MnPdTe$_4$(010) surface (C2/m), 4.0 Å slab; PBEsol+DMFT; maximum long-time d-shell magnetic moment in the paramagnetic phase: 3.562 μ_B; maximum short-time (τ = 0) d-shell moment: 3.713 μ_B
Mg$_4$SiGe$_3$P$_2$As$_6$ (P1); HSE06; mass density: 3.761 g/cc; mean nearest-neighbour distance: 2.400 Å; cell length a: 6.827 Å; b: 6.867 Å; c: 8.333 Å; Si–neighbour distance averaged over the 4 closest atoms: 2.334 Å
Ta$_4$NbIr$_5$ (P4/mmm); PET-OMat-S (machine-learned potential) (remark: without LO-TO splitting); ω$_{max}$(Γ): 202 cm⁻¹
A15 Mo3Si (Pm-3n), In substituting for Mo, 1 in 24; r²SCAN+SOC; near-Fermi-level density of states (DOS, window half-width ≈ 0.4 eV): 0.489 states/eV per atom
CdZn$_5$Se$_4$Te$_2$ (P31m); SOGGA11-X; calculated band gap E$_g$: 3.63 eV
MgZn2S2Se (Cm), Te substituting for S (next to 1 Mg and 3 Zn), 1 in 12; HSE06; calculated largest eigenvalue gap in the neighborhood of the Fermi level: 3.074 eV; calculated energy gap between occupied and unoccupied states: 3.074 eV
RbRuF6, (11-20) film, about 8 Å thick, with Br for the outermost F; PBEsol; electron affinity: 6.10 eV
Na3ErCl6 (P21/c), (010) surface, 3.6 Å film; HSE06; net magnetization: 0.30 μB/atom
SnSi$_4$C$_3$Ge$_2$ (Imm2), ultrathin sheet, 2 ML; rev-vdW-DF2 (remark: doubtful); electron work function: 5.00 eV
Ti2Co3Ge (P63/mmc), (10-10) surface, 8.3 Å film; PBEsol; electron work function: 4.24 eV
GdSbO$_4$ (P2/c); HSE06; net magnetization: 1.17 μB/atom
Sc$_4$TaP$_3$N$_2$ (Imm2); r2SCAN; cell volume per atom: 15.3 Å^3/atom